DFT results

Cr2Ga0.75Ge0.25C (space group P63/mmc), random alloy / r2SCAN meta-GGA / formation energy per atom: -0.09 eV atom⁻¹
SrZrSi₂O₇(100) (space group P2₁/c), O termination above O and Si / r2SCAN meta-GGA / occupied surface-state energy relative to the VBM: 1.03 eV / azimuthally averaged tensile surface stress: 1.3 N/m
CaTi2O4-type MgAl₂O₄, interstitial oxygen (Oᵢ) / r²SCAN with HSE06 band edges (remark: further charges may be stable) / emission FWHM at 300 K for hole capture in charge state -1: 1.05 eV
In₂MoO₆ (space group P4₂/mnm), molybdenum monovacancy (V_Mo) / HSE06 hybrid DFT (remark: further charges may be stable) / trap level E_t − E_v (0/-4): 1.64 eV / trap depth E_c − E_t (0/-4): 0.68 eV / trap level E_t − E_v (-4/-6): 1.77 eV / trap depth E_c − E_t (-4/-6): 0.54 eV
Sr₂TbAlSe₅ (space group Cmc2₁), cobalt at the aluminum position (Co_Al) / HSE06 hybrid DFT (remark: 4f levels left out) / trap level E_t − E_v (0/-1): 0.31 eV / trap depth E_c − E_t (0/-1): 2.15 eV
Cs₃Bi₂Br₉ perovskite(101̄0), half a layer of CsBr termination above 2 Br / r²SCAN+rVV10 / out-of-plane displacement of outer bromine atoms (positive away from the slab centre): -0.03 Å / out-of-plane displacement of outer cesium atoms (positive away from the slab centre): -0.38 Å
Sr3B2S6 (space group C2/c), S vacancy, site 8f at 0.07 0.2 0.93 / r²SCAN with HSE06 band edges / trap level E_t − E_v (+2/+1): 1.61 eV / trap depth E_c − E_t (+2/+1): 1.69 eV / trap level E_t − E_v (+1/0): 1.96 eV / trap depth E_c − E_t (+1/0): 1.34 eV / trap level E_t − E_v (0/-1): 3.14 eV / trap depth E_c − E_t (0/-1): 0.16 eV
BaScP (space group P4/nmm) / r²SCAN+rVV10 / volume: 31.2 Å³ per atom
β-Ga₂O₃, hafnium at the gallium position next to beryllium at the gallium position (Hf_Ga–Be_Ga) / HSE06 hybrid DFT / pairing energy for (Be_Ga-Hf_Ga)• formed from Be_Ga× + Hf_Ga• (> 0 is attractive): 0.11 eV / pairing energy for (Be_Ga-Hf_Ga)× formed from Be_Ga′ + Hf_Ga• (> 0 is attractive): 0.58 eV
double perovskite Cs₂NaYCl₆(100), half a layer of Cs₂Cl₂ termination above NaYCl₄ / r²SCAN+rVV10 / azimuthally averaged tensile surface stress: 0.1 N/m
thortveitite-type Y₂Si₂O₇, electron trapped by its own lattice distortion / r2SCAN meta-GGA (remark: no self-trapped carrier was found) / self-trapping energy: 0.00 eV
BaCu₂Si₂O₇(011) (space group Pnma), O termination above O and Si / r2SCAN meta-GGA / out-of-plane displacement of outer oxygen atoms (positive away from the slab centre): -0.36 Å